First-principles data

At the HSEsol level, ZrI₂ [P6₃/mmc] shows an E_form of -1.08 eV/atom. Experimentally, ZrI2 (phase not stated) has a formation enthalpy of -259 kJ/mol, or -0.895 eV/atom (298 K). At the r²SCAN level, Ca₂Au₂Pb [P4/mbm] shows an E_form of -0.77 eV/atom. At the r²SCAN level, Ba(IO₃)₂·H₂O [P-1] shows an E_form of -1.12 eV/atom. In the lab, Ba(IO3)2(H2O) (monoclinic, C2/c) shows a formation enthalpy of -1337 kJ/mol (298 K). According to r²SCAN, ZrMo₆O₂₀ [P-1] has an E_form of -2.25 eV/atom. According to r²SCAN, LuBr₃ [R-3c] has an E_form of -2.03 eV/atom. According to r²SCAN+rVV10, In₃AsS₃ [Cm] has an E_form of -0.58 eV/atom. At the r²SCAN+rVV10 level, PtSnS [Pca2₁] shows an E_form of -0.68 eV/atom. At the r²SCAN level, K₆NaCaSc(CN₂)₆ [P2/m] shows an E_form of -0.76 eV/atom. At the r²SCAN+rVV10 level, Cu₂CdGeTe₄ [I-42m] shows an E_form of -0.20 eV/atom. At the HSE06 level, RuOsAl₄ [F222] shows an E_form of -0.80 eV/atom. According to r²SCAN, PdBe2 [P63/mmc] has an E_form of -0.41 eV/atom. At the r²SCAN+rVV10 level, CsInO₂ [I-42d] shows an E_form of -1.73 eV/atom.